With HSE06, we obtain for KMg2Al3Si2O10F2 (No. 5) a computed least direct gap of 6.95 eV.